First-principles data

Compound; Symmetry; Functional; Result
Y2MgFe2; Cmmm; r²SCAN + SOC; "orbital moments (spins along c, Y) -0.005 μB; orbital moments (spins along c, Fe) 0.051 μB; orbital moments (spins along a, Y) -0.007 μB; orbital moments (spins along a, Fe) 0.054 μB"
Co3AuAl4; P4/mmm; r²SCAN + SOC; "orbital moments (spins along c, Au) 0.015 μB; orbital moments (spins along c, Al) -0.003 μB; orbital moments (spins along a, Al) -0.003 μB"